Crystal; Space group; Method; E − E(C2/m order, 25% unlike pairs) [meV per atom]
hafnium zirconium oxide (HfZrO₄); I4̄m2, tetragonal; r2SCAN; -1.483